Cs2TeSe2 in Cmc21 by PW91 (remark: doubtful: it includes the strain energy of another functional's geometry) → excess enthalpy over a mechanical mixture of Cc Cs2Te3 and Cc Cs2Se3 -35.23 meV per atom